{"compound": "As4 Ca2 Ni3 Pd1", "space_group": "P-4m2, #115", "system": "Au dopant on a Pd site (Au_Pd), 1 out of 4", "method": "mBEEF", "remark": "doubtful: it includes the strain energy of another functional's geometry", "substitution energy [eV]": 0.71}
{"compound": "O2 S1 W1", "space_group": "P4/mmm, #123", "method": "PET-OMAD-S (machine-learned potential)", "shear modulus (Hill average) [GPa]": 95.12, "Young's modulus (Hill average) [GPa]": 242.0, "Poisson's ratio (Hill average)": 0.272, "longitudinal speed of sound in a polycrystal [km/s]": 7.058, "transverse speed of sound in a polycrystal [km/s]": 3.951, "elastic Debye temperature [K]": 510.3}
{"compound": "B4 Fe1 Nb1", "space_group": "P6/mmm, #191", "method": "HISS", "density of states within about 0.4 eV of the Fermi level [states/eV per atom]": 0.213}
{"compound": "Ga1 Ni1 Ta1", "space_group": "P-62m, #189", "method": "HSE06 hybrid DFT", "density of states within about 0.2 eV of the Fermi level [states/eV per atom]": 0.243}
{"compound": "Ni1 Si1 Ta1", "space_group": "Pnma, #62", "system": "neutral Si-on-Ni antisite defect (Si_Ni), supercell size: 24 atoms", "method": "r2SCAN-L", "density of states within about 0.4 eV of the Fermi level [states/eV per atom]": 0.427}
{"compound": "(010) B1 Cu1 S1 Se1 surface", "space_group": "Cc, #9", "system": "7.2 Å thick film", "method": "r2SCAN meta-GGA", "surface energy [J/m2]": 0.36}
{"compound": "CaRh3O4", "space_group": "Pm-3n", "system": "neutral Ca-on-Rh antisite, 32-atom cell, from the pure elements", "method": "DFT-LDA", "remark": "doubtful: it includes the strain energy of another functional's geometry", "formation energy [eV]": -3.43}
{"compound": "(100) O2 Ru1 surface", "space_group": "C2/m, #12", "system": "20.7 Å thick film", "method": "SevenNet-0 (machine-learned potential)", "surface energy [J/m2]": 1.01}
{"compound": "ordered In₀.₂Ga₀.₈P₀.₈Sb₀.₂", "space_group": "Imm2, #44", "method": "SCAN+rVV10", "remark": "doubtful: it includes the strain energy of another functional's geometry", "formation energy [eV/atom]": -0.31}
{"compound": "Hf6 Rh1 Sn2", "space_group": "P-62m, #189", "system": "neutral Sn-on-Hf antisite defect (Sn_Hf) (13-fold site), supercell size: 27 atoms", "method": "HSE06 hybrid DFT", "density of states within about 0.4 eV of the Fermi level [states/eV per atom]": 0.554}
{"compound": "(100) Ga2 Ir1 Ru1 Sr1 surface", "space_group": "I-4m2, #119", "system": "8.5 Å thick film", "method": "r2SCAN+SOC", "work function [eV]": 3.90}
{"compound": "Co2 Ni2 Ru1 Si10", "space_group": "I4/mmm, #139", "system": "Sn dopant on a Si site (Sn_Si) (next to 2 Co, 2 Ni and 6 Si), x_Sn = 5%", "method": "rVV10", "remark": "doubtful: the cells may differ in a second way, such as a distortion that only some of them made, so their differences needn't come from the stated change", "density of states within about 0.4 eV of the Fermi level [states/eV per atom]": 0.306}
{"compound": "Zr3Ti2Pt3", "space_group": "P63/mcm", "system": "neutral Zr interstitial, 32-atom cell", "method": "HSE06 hybrid DFT", "density of states within about 0.4 eV of the Fermi level [states/eV per atom]": 0.680}
{"compound": "Bi1 I2 O2 Y1", "space_group": "P4mm, #99", "method": "BEEF-vdW", "calculated band gap [eV]": 1.82}
{"compound": "(101) B1 Ir4 Mg2 Sc2 surface", "space_group": "I4/mmm, #139", "system": "18.7 Å thick film", "method": "HSE06 hybrid DFT", "calculated band gap [eV]": 0.00}
{"compound": "Mg1 Sn1 Zr2", "space_group": "I4/mmm, #139", "system": "neutral Mg-on-Sn antisite defect (Mg_Sn), supercell size: 36 atoms", "method": "r2SCAN meta-GGA", "density of states within about 0.4 eV of the Fermi level [states/eV per atom]": 0.695}
{"compound": "(100) Ca2 Ge1 P2 surface", "space_group": "Cmc2₁, #36", "system": "7.6 Å thick film", "method": "HSE06 hybrid DFT", "remark": "doubtful: it includes the strain energy of another functional's geometry", "surface energy [J/m2]": 0.74}
{"compound": "ordered PbSnTe₁.₅Se₀.₅", "space_group": "Cm, #8", "method": "rev-vdW-DF2", "remark": "doubtful", "hole mass (harmonic mean over directions) [m_e]": 0.222}
{"compound": "Ba1 Ge2 In4", "space_group": "P4₂/mnm, #136", "system": "Sn dopant on a Ge site (Sn_Ge), 1 out of 8", "method": "DFT (PBEsol)", "substitution energy [eV]": -0.11}
{"compound": "Al4 Cu1 Nb1 Ru4", "space_group": "Amm2, #38", "method": "DFT (PBEsol)", "bulk modulus [GPa]": 208}
{"compound": "KFeF3", "space_group": "Pm-3m", "system": "Sr substituting for K, 1 in 8", "method": "r2SCAN meta-GGA", "remark": "doubtful: the cells may be in different spin or electronic states, so their differences needn't come from the stated change", "change in volume per atom [%]": 1.956}
{"compound": "Bi1 O8 V2 Y1", "space_group": "I-4m2, #119", "method": "HSE06 hybrid DFT", "formation energy [eV/atom]": -2.57}
{"compound": "Mn2Pt9Sn", "space_group": "P4/mmm", "system": "neutral Pt vacancy (site 2 of 4), 24-atom cell", "method": "r2SCAN meta-GGA", "mean outward shift of the defect site's first shell of neighbours [Å]": -0.033, "largest shift of a host atom [Å]": 0.088}
{"compound": "In1 Te1", "space_group": "Fm-3m, #225", "method": "HISS", "density of states within about 0.4 eV of the Fermi level [states/eV per atom]": 0.379}
{"compound": "Ba2AlSiP", "space_group": "P-1", "system": "neutral P vacancy, 30-atom cell, from the pure elements", "method": "PET-MAD-S 1.6 (machine-learned potential)", "formation energy [eV]": 2.53}
{"compound": "Nb5 Se2", "space_group": "I4/mmm, #139", "method": "r2SCAN+D3(BJ)", "density of states within about 0.4 eV of the Fermi level [states/eV per atom]": 0.663}
{"compound": "(110) Cu1 Hf1 In1 Pd1 surface", "space_group": "F-43m, #216", "system": "6.8 Å thick film", "method": "r2SCAN meta-GGA", "calculated band gap [eV]": 0.00}
{"compound": "(110) Ir5 Ru1 surface", "space_group": "P4/mmm, #123", "system": "3.8 Å thick film", "method": "DFT (PBEsol)", "density of states within about 0.2 eV of the Fermi level [states/eV per atom]": 1.841}
{"compound": "Ag2 Cl6 Hf1", "system": "neutral Ag-site vacancy (V_Ag) in a sheet, supercell size: 36 atoms", "method": "HSE06 hybrid DFT", "calculated widest gap near the Fermi level [eV]": 3.931, "calculated gap between filled and empty levels [eV]": 0.144, "net spin moment of the cell [μB]": 1, "largest spin moment on one atom [μB]": 0.124}
{"compound": "Cr1 Ir4 Mn1 Ti6", "space_group": "Amm2, #38", "method": "PET-OMat-S (machine-learned potential)", "formation energy [eV/atom]": -0.74}
{"compound": "(10-10) Hf3 In3 Ti2 surface", "space_group": "P6₃/mcm, #193", "system": "14.2 Å thick film", "method": "DFT (PBEsol)", "calculated band gap [eV]": 0.00}
{"compound": "ordered Ga₀.₇₅Al₀.₂₅P₀.₅Sb₀.₅", "space_group": "Cmm2, #35", "system": "B dopant on a Ga site (B_Ga) (site 2 of 2), 1 out of 12", "method": "N12", "remark": "doubtful: it includes the strain energy of another functional's geometry", "substitution energy [eV]": 1.40}